Calculated properties

mullite-type Fe$_{4}$Bi$_{2}$O$_{9}$ by r²SCAN, contact part → contact contribution to the magnetic hyperfine field at the Fe site 28.2 T